Calculated properties

WHfO$_{4}$ [Pc], +3% axial strain along [001] at fixed cross-section / DFT-PBEsol / average nearest-neighbour interatomic distance 2.053 Å / d$_{min}$(W–first shell) 1.983 Å / first-shell W bond distance (max.) 2.193 Å